aqueous [VO(C3H3O4)(C3H4O4)(OH)]⁺, distorted octahedral, singlet, ligand bound by 4 carboxyl O, protonated at carboxyl O ×3; ligand, in any protonation state: malonate by B3LYP-D4/C-PCM with no outer waters -> shortest bond length from V to the ligand's carboxyl O 1.857 Å, longest bond length from V to the ligand's carboxyl O 2.287 Å, bond length from V to oxo 1.564 Å, bond length from V to hydroxide 1.765 Å